formula & space group & theory & result \\
\hline
PuHBrCl & R3m & r²SCAN+rVV10 & conduction-band effective mass parallel to the ab plane 37 m₀ \\
C$_7$NClF$_4$ & Pca2$_1$ & r²SCAN+rVV10 & m$_e$*[100] 3.0 m₀; effective electron mass in the c direction 4.1 m₀; electron effective mass along b 5.1 m₀ \\
LiInC$_2$N$_4$ & Pbcn & DFT-r2SCAN & m$_e$*[100] 0.53 m₀; electron effective mass along b 2.1 m₀; effective electron mass in the c direction 7.0 m₀ \\
TlLiP$_2$O$_7$ & P2$_1$ & DFT-r2SCAN & electron effective mass along b 0.66 m₀; electron effective mass at 4° from [10$\bar{1}$] 0.76 m₀; m$_n$* at 24° to the bc-plane normal 0.97 m₀ \\
GaInZnSe$_3$S & P1 & r²SCAN+rVV10 & electron effective mass in a direction tilted 10 degrees from the perpendicular to the ab plane 0.25 m₀; electron effective mass perpendicular to that direction 0.17 m₀ \\
CuP$_3$O$_9$ & P2$_1$2$_1$2$_1$ & DFT-r2SCAN & effective electron mass in the c direction 5.0 m₀; m$_e$*[100] 6.7 m₀; electron effective mass along b 9.3 m₀ \\
Ti2CoIrSb2 & Pm & DFT-r2SCAN & m$_e$*[100] 1.7 m₀; electron effective mass along b 2.6 m₀ \\
Cs3KH4 & Cmmm & r²SCAN+rVV10 & m$_e$*[100] 0.47 m₀; electron effective mass along b 0.52 m₀; effective electron mass in the c direction 0.53 m₀ \\
RaMnSbF & P4/nmm & r²SCAN+rVV10 & conduction-band effective mass parallel to the ab plane 1.7 m₀; effective electron mass in the c direction 3.4 m₀ \\
Cd(CH$_4$N$_2$S)$_2$(SCN)$_2$ & P$\bar{1}$ & r²SCAN+rVV10 & m$_e$* at 3° from c 1.5 m₀; electron effective mass at 30° from [1$\bar{1}$0] 2.3 m₀; electron effective mass at 12° from [110] 12 m₀ \\
monoclinic K$_3$CoC$_6$N$_6$ & - & DFT-r2SCAN & electron effective mass in a direction tilted 18 degrees from the perpendicular to the ab plane 24 m₀; m$_e$* at 18° from a 38 m₀; electron effective mass along b 41 m₀ \\
Ti$_3$O$_3$N$_2$ & Cmc2$_1$ & DFT-r2SCAN & m$_e$*[100] 0.73 m₀; electron effective mass along b 4.2 m₀; effective electron mass in the c direction 4.3 m₀ \\
Rb$_2$S$_2$ & Immm & r²SCAN+rVV10 & electron effective mass along b 0.43 m₀; m$_e$*[100] 0.91 m₀; effective electron mass in the c direction 1.2 m₀ \\
PdCuF$_4$ & Pc & DFT-r2SCAN & conduction-band effective mass along the bc-plane normal 3.6 m₀; electron effective mass along b 4.7 m₀; effective electron mass in the c direction 31 m₀ \\
TlCoF4 & C2/c & r²SCAN+U & m$_e$* at 7° from a 21 m₀; electron effective mass along b 32 m₀ \\
CeLaCs$_2$Se$_4$ & P$\bar{3}$m1 & r²SCAN+rVV10 & conduction-band effective mass parallel to the ab plane 5.7 m₀; effective electron mass in the c direction 7.4 m₀ \\
C2H4N4 & Cc & r²SCAN+rVV10 & electron effective mass in a direction tilted 13 degrees from the perpendicular to the ab plane 5.9 m₀; m$_e$* at 13° from a 12 m₀; electron effective mass along b 28 m₀ \\
Ta$_2$SnMg$_2$O$_8$ & C2/c & DFT-r2SCAN & electron effective mass in a direction tilted 31 degrees from the perpendicular to the ab plane 7.5 m₀; electron effective mass at 17° from [10$\bar{1}$] 8.5 m₀; electron effective mass along b 11 m₀ \\
C$_{28}$H$_{38}$Br$_2$Cu$_2$N$_2$P$_2$PtS$_2$ & P$\bar{1}$ & r²SCAN+rVV10 & m$_e$* at 2° from a 1.3 m₀; effective mass of electrons (5° from the normal to the a–c plane) 2.8 m₀; electron effective mass in a direction tilted 7 degrees from the perpendicular to the ab plane 21 m₀ \\
Fe$_3$Na$_7$O$_8$ & P$\bar{1}$ & r²SCAN+U & effective electron mass along a direction 20° from [010] 0.57 m₀; electron effective mass in a direction tilted 19 degrees from the perpendicular to the ab plane 0.67 m₀; m$_n$* at 17° to the bc-plane normal 0.72 m₀ \\
LuRbSe$_2$ & P6$_3$/mmc & r²SCAN+rVV10 & conduction-band effective mass parallel to the ab plane 0.46 m₀; effective electron mass in the c direction 0.63 m₀ \\
AgNaKPS$_4$ & I$\bar{4}$ & DFT-r2SCAN & conduction-band effective mass parallel to the ab plane 1.6 m₀; effective electron mass in the c direction 0.77 m₀ \\
Pu$_2$InCsCl$_8$ & P2/m & r²SCAN+rVV10 & electron effective mass along b 32 m₀ \\
CePuH2Cl4 & P-6m2 & r²SCAN+rVV10 & conduction-band effective mass parallel to the ab plane 39 m₀ \\